First-principles data

InGa3P2Sb2 (C2) / r²SCAN+SOC / conduction-band effective mass 0.06 m_0
SiTe2 (Fdd2) / r²SCAN / calculated density 3.957 g/cm³ / mean nearest-neighbour (NN) spacing 2.522 Å / lattice parameter along the a axis 12.23 Å / lattice parameter b 25.45 Å / lattice parameter c 9.170 Å / ⟨d⟩ from the Si site to its 4 NNs 2.527 Å [measured: SiTe2 (phase not stated): density 4.39 g/cm³]
LaAgIn5 (P4/mmm) / HSE06 / enthalpy of formation -0.35 eV atom⁻¹
SnC2N4 (Pn-3m) / HSE06 / average volume per atom 27.5 A^3/atom
SrSnSSe (Pmm2) / PBEsol / calculated minimum direct band gap 0.387 eV
Sc2Ni2GeSi (P-6m2) / PBEsol / enthalpy of formation -0.84 eV atom⁻¹
Ta2Ru6AlZn3 (I4mm) / PBEsol / DOS near EF (about ±0.4 eV) 0.685 states/eV per atom / Hill-averaged shear modulus GH 102.7 GPa / Young's modulus (Voigt–Reuss–Hill average) 268.4 GPa / Γ-point frequency of the computational cell's topmost phonon branch 319.7 1/cm / ΔH_mix relative to TaRu3Al2 (P4/mmm) and TaRu3Zn2 (P4/mmm) 5.922 meV/atom / ν (Hill average) 0.307
wurtzite MgTe (P63mc) / PBEsol / frequency of the lowest Γ-point optical mode (negative values denote imaginary frequencies) 36.35 1/cm / directionally averaged lattice thermal conductivity κL at 300 K 8.398 W/m·K / κL (⊥ c, 300 K) 7.938 W/m·K / c-axis κ_lat at 300 K 9.318 W/m·K / isotopically pure lattice thermal conductivity κ_pure at 300 K, averaged over x, y and z 8.634 W/m·K